Calculated properties

HSE06 gives a neutral Al antisite on the Zn site (next to 2 Al, 2 Mo and 6 Zn) in Mo2Zn9Al3 in P-3m1 (42 atoms per supercell, pure elements as reference) (remark: doubtful: it includes the strain energy of another functional's geometry) a formation energy of -0.02 eV.
LDA predicts that a neutral Ge vacancy defect in SnGeSi2O8 in P2/m (48 atoms per supercell, pure elements as reference) (remark: doubtful: it includes the strain energy of another functional's geometry) has a formation energy of 11.83 eV.
MACE-MPA-0 (machine-learned potential) gives a neutral Nb vacancy defect (site 4 of 5) in TiNb14Al in P4/mmm (32 atoms per supercell, pure elements as reference) a formation energy of 2.29 eV.
PET-OMat-S (machine-learned potential) gives a neutral Ag vacancy (site 1 of 6) in Pt5Ag6 in Cm (33-atom cell, Ag-rich) a formation energy of 0.82 eV.
PET-OMat-S (machine-learned potential) predicts that a neutral K vacancy defect (6-fold site) in K4CdBr6 in R-3c (44 atoms per supercell, pure elements as reference) has a formation energy of 3.24 eV.
r2SCAN gives a neutral S vacancy defect (site 4 of 5) in Cd6HgS5Se2 in R3m (42 atoms per supercell, pure elements as reference) a formation energy of 3.13 eV.
PBEsol gives a neutral Mg vacancy defect in MgScRh4 in F-43m (24 atoms per supercell, pure elements as reference) a formation energy of 3.12 eV.
HSE06+D3(BJ) predicts that a neutral Sb vacancy defect in SbP in R3m (in the antimony-rich limit, using a cell of 32 atoms) (remark: doubtful: it includes the strain energy of another functional's geometry) has a formation energy of 2.38 eV.